DFT results

According to rev-vdW-DF2, adsorbed Ti(HF)(NH)F on N/Ti-terminated TiN(100) (remark: some starts fell apart, so it may be short-lived) has a Ti-N bond length within the adsorbate of 1.83 Å and a N-H bond length within the adsorbate of 1.02 Å.